W5Ge3 (P63/mcm), +2.25% biaxial strain in the (0001) plane, other dimensions held; r2SCAN; DOS near E_F (about ±0.4 eV) 0.700 states/eV per atom